Simulation summary

PBEsol predicts that the band of the bend of OH bonded to two Hf (the highest in wavenumber of 4 such; one mode per cell) at the reacting site after the step O-H* + MoO2Cl2 → O-MoO2Cl* + HCl on amorphous HfO2 with 6.7 OH per nm² (1.2 nm² cell) (remark: not checked against measurements; one small patch, and a learned potential made the glass; the product may have lower forms; rough, from few k-points) has an infrared intensity (per cell, summed over both in-plane directions) of 59 km/mol.